{"formula": "La3NbO7", "sg": "Pnma", "case": "+2.4% biaxial strain in the (100) plane, other dimensions held", "xc": "PBEsol", "remark": "without LO-TO splitting", "top zone-centre optical mode [1/cm]": 813}